Relaxed structures from a DFT study of interstitial B at the C core of the Lomer edge dislocation in SiC (F-43m)

They can include metastable forms and reference structures, such as a clean host or a free molecule. Learned potentials proposed many of the starting structures, and made any amorphous part.

The defect in the dipole's cell (BC280Si280, charge -1), relaxed in r2SCAN:
561
Lattice="15.3561 -15.482 -1.5404 15.3562 15.482 1.5401 0 0 12.3218" pbc="T T T"
Si 15.357 -13.812 0.002
C 16.997 -12.718 0.002
C 13.958 -12.641 0.003
Si 15.761 -9.393 0.002
Si 18.839 -9.437 0.001
Si 12.749 -9.319 0.002
Si 9.73 -9.217 -0.001
C 14.284 -8.266 0.001
C 17.321 -8.302 0.001
C 20.437 -8.347 0.001
C 8.186 -8.209 -0.001
C 11.272 -8.218 0
Si 6.65 -5.169 0
Si 9.726 -5.168 0
Si 12.733 -5.077 0
Si 15.728 -4.993 0.001
Si 18.813 -4.953 0.001
Si 21.958 -4.879 0.001
Si 25.124 -4.877 0
C 8.188 -4.184 0
C 5.182 -4.066 0
C 11.194 -4.066 0
C 14.158 -3.912 0
C 17.204 -3.864 0
C 20.324 -3.792 0.001
C 26.763 -3.789 0
C 23.542 -3.681 0.001
Si 7.044 -1.045 0
Si 9.336 -1.044 0
Si 4.203 -0.678 0.001
Si 12.179 -0.678 0
Si 1.181 -0.584 0
Si 15.198 -0.585 0
Si 18.221 -0.528 0
Si 28.866 -0.525 0
Si 21.222 -0.425 0.001
Si 25.859 -0.42 0.001
C 15.088 -14.9 1.539
Si 14.098 -11.558 1.545
Si 17.142 -11.626 1.543
C 18.771 -10.556 1.542
C 15.68 -10.485 1.543
C 12.696 -10.369 1.546
Si 8.187 -7.193 1.54
Si 11.273 -7.194 1.54
Si 14.291 -7.197 1.542
Si 17.328 -7.19 1.542
Si 20.437 -7.194 1.541
Si 23.543 -7.195 1.54
C 6.641 -6.186 1.54
C 9.733 -6.186 1.54
C 12.776 -6.126 1.541
C 15.787 -6.085 1.542
C 18.865 -6.074 1.542
C 21.987 -6.028 1.54
Si 8.189 -3.18 1.541
Si 5.256 -3.023 1.541
Si 11.123 -3.022 1.541
Si 14.03 -2.825 1.542
Si 17.072 -2.763 1.544
Si 20.215 -2.675 1.549
Si 26.869 -2.676 1.548
Si 23.536 -2.515 1.523
C 6.775 -2.054 1.541
C 9.603 -2.054 1.541
C 3.942 -1.761 1.541
C 12.437 -1.761 1.54
C 15.447 -1.672 1.54
C 18.524 -1.614 1.541
C 28.569 -1.611 1.541
C 21.707 -1.466 1.536
C 25.385 -1.462 1.535
Si 6.252 1.439 1.541
Si 10.131 1.437 1.54
Si 3.075 1.603 1.542
Si 13.303 1.603 1.54
Si 16.372 1.67 1.542
Si 19.364 1.768 1.545
Si 27.717 1.768 1.546
C 8.186 2.411 1.541
C 4.796 2.659 1.542
C 11.581 2.66 1.54
C 14.735 2.766 1.54
C 17.772 2.842 1.542
C 23.542 3.274 1.518
Si 6.627 5.952 1.541
Si 9.748 5.951 1.54
Si 12.891 6.044 1.54
Si 15.968 6.088 1.541
Si 18.978 6.162 1.542
Si 21.997 6.265 1.539
C 8.188 7.12 1.541
C 11.294 7.137 1.54
C 14.409 7.182 1.54
C 17.446 7.218 1.541
C 20.457 7.264 1.54
Si 18.999 10.404 1.54
Si 12.918 10.529 1.54
Si 16.005 10.488 1.54
C 14.529 11.62 1.541
C 17.575 11.572 1.54
Si 22.177 2.117 1.605
Si 24.904 2.118 1.603
C 20.643 3.064 1.556
C 26.441 3.065 1.555
Si 15.33 -13.817 3.081
C 16.982 -12.722 3.081
C 13.929 -12.65 3.081
Si 15.759 -9.393 3.083
Si 18.838 -9.437 3.082
Si 12.748 -9.318 3.085
Si 9.728 -9.219 3.079
C 14.283 -8.265 3.083
C 17.32 -8.303 3.082
C 20.436 -8.347 3.082
C 8.186 -8.208 3.079
C 11.269 -8.219 3.08
Si 6.65 -5.17 3.081
Si 9.726 -5.169 3.081
Si 12.734 -5.077 3.082
Si 15.73 -4.992 3.083
Si 18.816 -4.953 3.084
Si 21.962 -4.876 3.078
Si 25.121 -4.875 3.078
C 8.188 -4.184 3.081
C 5.182 -4.066 3.082
C 11.195 -4.066 3.081
C 14.159 -3.912 3.082
C 17.208 -3.864 3.083
C 20.328 -3.794 3.085
C 26.76 -3.791 3.084
C 23.543 -3.673 3.072
Si 7.042 -1.043 3.081
Si 9.339 -1.042 3.081
Si 4.189 -0.678 3.081
Si 12.193 -0.678 3.08
Si 1.143 -0.583 3.081
Si 15.237 -0.584 3.08
Si 18.333 -0.52 3.08
Si 28.756 -0.517 3.08
Si 21.518 -0.373 3.081
Si 25.566 -0.37 3.081
C 5.906 0.377 3.081
C 10.473 0.376 3.08
C 2.814 0.517 3.081
C 13.566 0.518 3.079
C 16.646 0.581 3.078
C 19.736 0.68 3.077
C 27.352 0.682 3.078
C 22.719 1.059 3.075
C 24.367 1.06 3.074
Si 8.188 3.586 3.081
Si 4.92 3.767 3.082
Si 11.457 3.768 3.08
Si 14.588 3.856 3.081
Si 17.629 3.922 3.084
Si 20.577 4.106 3.094
Si 26.505 4.108 3.093
Si 23.541 4.27 3.076
C 6.6 4.79 3.082
C 9.773 4.79 3.081
C 12.958 4.928 3.08
C 16.049 4.999 3.082
C 19.032 5.113 3.086
C 22.009 5.251 3.075
C 25.074 5.251 3.075
Si 11.293 8.287 3.081
Si 14.402 8.291 3.081
Si 17.44 8.284 3.082
Si 20.457 8.287 3.081
C 12.866 9.41 3.081
C 15.944 9.399 3.082
C 18.955 9.357 3.081
C 9.743 9.456 3.08
Si 14.661 12.717 3.084
Si 17.705 12.656 3.082
C 16.29 13.812 3.081
C 15.079 -14.903 4.621
Si 14.086 -11.563 4.621
Si 17.136 -11.628 4.621
C 18.768 -10.557 4.622
C 15.673 -10.488 4.621
C 12.683 -10.378 4.621
Si 8.187 -7.194 4.621
Si 11.272 -7.195 4.621
Si 14.292 -7.195 4.622
Si 17.329 -7.189 4.623
Si 20.438 -7.193 4.621
Si 23.543 -7.194 4.621
C 6.642 -6.187 4.622
C 9.733 -6.187 4.621
C 12.775 -6.127 4.621
C 15.788 -6.084 4.623
C 18.867 -6.074 4.623
C 21.989 -6.026 4.62
Si 8.189 -3.179 4.621
Si 5.254 -3.021 4.621
Si 11.125 -3.02 4.621
Si 14.039 -2.822 4.621
Si 17.09 -2.756 4.622
Si 20.244 -2.662 4.622
Si 26.84 -2.663 4.621
Si 23.539 -2.524 4.618
C 6.773 -2.053 4.621
C 9.604 -2.054 4.621
C 3.936 -1.761 4.621
C 12.444 -1.762 4.62
C 15.461 -1.672 4.621
C 18.554 -1.611 4.621
C 28.538 -1.608 4.62
C 21.765 -1.477 4.619
C 25.324 -1.475 4.618
Si 6.245 1.438 4.622
Si 10.138 1.436 4.621
Si 3.062 1.601 4.622
Si 13.317 1.6 4.62
Si 16.4 1.665 4.62
Si 19.417 1.759 4.622
Si 27.666 1.76 4.622
Si 22.246 2.077 4.627
Si 24.836 2.079 4.627
C 8.186 2.412 4.621
C 4.789 2.657 4.622
C 11.588 2.659 4.62
C 14.751 2.762 4.62
C 17.801 2.833 4.62
C 20.693 3.042 4.622
C 26.392 3.043 4.622
C 23.542 3.31 4.618
Si 6.626 5.953 4.622
Si 9.749 5.951 4.621
Si 12.893 6.044 4.621
Si 15.97 6.087 4.622
Si 18.98 6.163 4.625
Si 21.999 6.262 4.62
C 8.188 7.12 4.621
C 11.294 7.137 4.621
C 14.41 7.182 4.621
C 17.447 7.218 4.623
C 20.459 7.264 4.62
Si 18.999 10.404 4.622
Si 12.915 10.529 4.623
Si 16.003 10.489 4.623
C 14.526 11.62 4.624
C 17.574 11.572 4.622
Si 15.33 -13.817 6.161
C 16.982 -12.722 6.161
C 13.929 -12.65 6.161
Si 15.759 -9.394 6.16
Si 18.838 -9.437 6.161
Si 12.748 -9.318 6.157
Si 9.728 -9.219 6.163
C 14.283 -8.266 6.159
C 17.32 -8.304 6.161
C 20.437 -8.346 6.161
C 8.186 -8.209 6.163
C 11.269 -8.219 6.162
Si 6.65 -5.169 6.161
Si 9.726 -5.168 6.161
Si 12.736 -5.076 6.161
Si 15.734 -4.989 6.161
Si 18.821 -4.948 6.162
Si 21.965 -4.876 6.162
Si 25.118 -4.875 6.161
C 8.188 -4.184 6.161
C 5.18 -4.065 6.161
C 11.196 -4.066 6.161
C 14.162 -3.91 6.161
C 17.213 -3.86 6.161
C 20.336 -3.788 6.162
C 26.751 -3.785 6.161
C 23.543 -3.682 6.162
Si 7.041 -1.042 6.161
Si 9.339 -1.041 6.161
Si 4.185 -0.678 6.162
Si 12.197 -0.677 6.161
Si 1.135 -0.583 6.161
Si 15.245 -0.584 6.161
Si 18.344 -0.519 6.161
Si 28.743 -0.516 6.161
Si 21.538 -0.374 6.162
Si 25.545 -0.372 6.161
C 5.903 0.376 6.162
C 10.476 0.376 6.16
C 2.808 0.516 6.162
C 13.571 0.517 6.16
C 16.655 0.579 6.16
C 19.749 0.675 6.161
C 27.339 0.677 6.162
C 22.722 1.06 6.162
C 24.363 1.061 6.161
Si 8.188 3.585 6.161
Si 4.917 3.767 6.162
Si 11.46 3.767 6.16
Si 14.595 3.853 6.16
Si 17.642 3.917 6.16
Si 20.598 4.093 6.161
Si 26.485 4.095 6.161
Si 23.541 4.278 6.161
C 6.599 4.789 6.162
C 9.774 4.789 6.16
C 12.962 4.927 6.16
C 16.056 4.995 6.16
C 19.045 5.104 6.161
C 22.01 5.258 6.161
C 25.073 5.258 6.161
Si 11.292 8.288 6.161
Si 14.401 8.292 6.162
Si 17.438 8.285 6.162
Si 20.458 8.286 6.162
C 12.864 9.411 6.162
C 15.943 9.4 6.162
C 18.955 9.356 6.162
C 9.741 9.458 6.16
Si 14.643 12.725 6.161
Si 17.696 12.659 6.161
C 16.275 13.813 6.161
C 15.088 -14.901 7.703
Si 14.098 -11.558 7.698
Si 17.143 -11.626 7.7
C 18.772 -10.556 7.701
C 15.68 -10.485 7.7
C 12.696 -10.37 7.696
Si 8.187 -7.193 7.702
Si 11.273 -7.194 7.701
Si 14.292 -7.197 7.7
Si 17.33 -7.19 7.7
Si 20.438 -7.193 7.702
Si 23.543 -7.194 7.702
C 6.641 -6.186 7.702
C 9.733 -6.186 7.701
C 12.777 -6.126 7.701
C 15.788 -6.085 7.7
C 18.866 -6.074 7.7
C 21.989 -6.026 7.703
Si 8.189 -3.179 7.701
Si 5.253 -3.021 7.701
Si 11.125 -3.02 7.701
Si 14.039 -2.822 7.701
Si 17.09 -2.756 7.701
Si 20.244 -2.662 7.702
Si 26.84 -2.663 7.701
Si 23.538 -2.524 7.705
C 6.773 -2.053 7.701
C 9.604 -2.053 7.701
C 3.935 -1.76 7.702
C 12.444 -1.761 7.701
C 15.461 -1.672 7.701
C 18.554 -1.611 7.702
C 28.537 -1.608 7.702
C 21.765 -1.477 7.705
C 25.323 -1.475 7.705
Si 6.245 1.438 7.701
Si 10.138 1.436 7.7
Si 3.062 1.601 7.702
Si 13.317 1.6 7.7
Si 16.4 1.665 7.701
Si 19.417 1.759 7.7
Si 27.666 1.76 7.7
Si 22.246 2.078 7.696
Si 24.836 2.079 7.696
C 8.186 2.412 7.701
C 4.789 2.657 7.702
C 11.588 2.659 7.7
C 14.751 2.762 7.7
C 17.801 2.833 7.7
C 20.693 3.042 7.701
C 26.392 3.043 7.7
C 23.542 3.31 7.704
Si 6.627 5.953 7.701
Si 9.749 5.952 7.701
Si 12.892 6.044 7.7
Si 15.97 6.087 7.699
Si 18.98 6.162 7.698
Si 21.999 6.262 7.703
C 8.188 7.121 7.701
C 11.294 7.137 7.7
C 14.41 7.181 7.7
C 17.447 7.218 7.699
C 20.459 7.263 7.703
Si 18.997 10.405 7.701
Si 12.909 10.534 7.701
Si 15.999 10.492 7.701
C 14.52 11.624 7.701
C 17.571 11.573 7.701
Si 15.357 -13.812 9.24
C 16.997 -12.718 9.241
C 13.958 -12.641 9.24
Si 15.761 -9.393 9.241
Si 18.84 -9.437 9.241
Si 12.749 -9.319 9.24
Si 9.73 -9.217 9.243
C 14.284 -8.266 9.241
C 17.321 -8.302 9.241
C 20.437 -8.346 9.242
C 8.186 -8.209 9.243
C 11.272 -8.218 9.242
Si 6.65 -5.169 9.241
Si 9.726 -5.168 9.241
Si 12.734 -5.077 9.241
Si 15.73 -4.992 9.24
Si 18.815 -4.953 9.24
Si 21.962 -4.876 9.245
Si 25.12 -4.875 9.245
C 8.188 -4.184 9.241
C 5.181 -4.066 9.241
C 11.195 -4.066 9.241
C 14.16 -3.912 9.24
C 17.207 -3.865 9.239
C 20.328 -3.794 9.239
C 26.759 -3.791 9.238
Si 7.041 -1.043 9.241
Si 9.339 -1.042 9.241
Si 4.189 -0.678 9.242
Si 12.193 -0.678 9.241
Si 1.142 -0.583 9.242
Si 15.237 -0.584 9.241
Si 18.333 -0.52 9.242
Si 28.756 -0.517 9.242
Si 21.517 -0.373 9.242
Si 25.566 -0.369 9.242
C 5.906 0.377 9.242
C 10.473 0.376 9.241
C 2.813 0.517 9.243
C 13.566 0.518 9.241
C 16.646 0.581 9.242
C 19.736 0.68 9.244
C 27.352 0.681 9.245
C 22.718 1.059 9.249
C 24.367 1.06 9.248
Si 8.188 3.586 9.241
Si 4.92 3.767 9.242
Si 11.457 3.768 9.24
Si 14.588 3.856 9.239
Si 17.629 3.922 9.237
Si 20.577 4.105 9.229
Si 26.505 4.108 9.229
Si 23.541 4.27 9.247
C 6.6 4.79 9.241
C 9.773 4.79 9.24
C 12.958 4.928 9.239
C 16.049 4.999 9.239
C 19.032 5.113 9.236
C 22.009 5.25 9.248
C 25.074 5.25 9.248
Si 11.292 8.288 9.241
Si 14.401 8.291 9.239
Si 17.439 8.284 9.24
Si 20.457 8.287 9.242
C 12.864 9.41 9.239
C 15.943 9.399 9.24
C 18.954 9.357 9.241
C 9.741 9.458 9.242
Si 14.643 12.724 9.241
Si 17.696 12.659 9.241
C 16.275 13.812 9.242
C 23.542 -3.673 9.251
Si 22.177 2.116 10.72
Si 24.904 2.118 10.719
C 15.147 -14.897 10.782
Si 14.103 -11.556 10.782
Si 17.146 -11.625 10.782
C 18.774 -10.555 10.783
C 15.683 -10.484 10.782
C 12.696 -10.373 10.782
Si 8.187 -7.192 10.782
Si 11.274 -7.193 10.781
Si 14.291 -7.197 10.781
Si 17.329 -7.19 10.782
Si 20.437 -7.194 10.782
Si 23.543 -7.195 10.782
C 6.641 -6.186 10.782
C 9.733 -6.186 10.781
C 12.776 -6.126 10.781
C 15.787 -6.085 10.781
C 18.865 -6.075 10.782
C 21.987 -6.028 10.783
Si 8.189 -3.18 10.781
Si 5.256 -3.022 10.781
Si 11.123 -3.021 10.781
Si 14.03 -2.825 10.781
Si 17.072 -2.763 10.779
Si 20.215 -2.675 10.775
Si 26.869 -2.677 10.774
Si 23.536 -2.515 10.8
C 6.774 -2.054 10.781
C 9.603 -2.054 10.781
C 3.942 -1.76 10.782
C 12.437 -1.761 10.781
C 15.447 -1.672 10.781
C 18.524 -1.615 10.781
C 28.568 -1.612 10.781
C 21.707 -1.466 10.788
C 25.385 -1.463 10.788
Si 6.252 1.439 10.782
Si 10.131 1.437 10.781
Si 3.075 1.603 10.782
Si 13.303 1.603 10.78
Si 16.372 1.67 10.78
Si 19.364 1.767 10.777
Si 27.717 1.768 10.777
C 8.186 2.411 10.781
C 4.796 2.659 10.782
C 11.581 2.66 10.78
C 14.735 2.766 10.78
C 17.772 2.842 10.778
C 20.643 3.064 10.768
C 26.441 3.064 10.767
C 23.542 3.274 10.805
Si 6.627 5.953 10.782
Si 9.748 5.952 10.781
Si 12.891 6.044 10.78
Si 15.968 6.088 10.78
Si 18.978 6.162 10.78
Si 21.997 6.265 10.783
C 8.188 7.12 10.782
C 11.293 7.137 10.781
C 14.409 7.182 10.78
C 17.445 7.218 10.78
C 20.457 7.264 10.782
Si 18.998 10.404 10.781
Si 12.915 10.529 10.779
Si 16.003 10.489 10.78
C 14.526 11.62 10.779
C 17.573 11.572 10.781
C 5.915 0.377 12.323
C 10.464 0.377 12.321
C 2.835 0.519 12.323
C 13.543 0.52 12.321
C 16.585 0.585 12.321
C 19.565 0.676 12.321
C 27.519 0.676 12.323
B 23.541 0.78 12.324
C 22.192 1.102 12.323
C 24.89 1.105 12.321
Si 8.188 3.586 12.322
Si 4.922 3.768 12.323
Si 11.456 3.768 12.321
Si 14.585 3.857 12.321
Si 17.625 3.923 12.321
Si 20.579 4.103 12.322
Si 26.503 4.105 12.322
Si 23.54 4.277 12.322
C 6.601 4.79 12.322
C 9.772 4.79 12.321
C 12.956 4.929 12.321
C 16.046 5 12.321
C 19.032 5.11 12.322
C 22.007 5.251 12.322
C 25.076 5.251 12.322
Si 11.293 8.287 12.322
Si 14.402 8.291 12.321
Si 17.439 8.284 12.321
Si 20.456 8.287 12.322
C 12.865 9.41 12.321
C 15.944 9.399 12.321
C 18.954 9.357 12.322
C 9.743 9.456 12.323
Si 14.661 12.717 12.318
Si 17.705 12.656 12.321
C 16.29 13.812 12.322
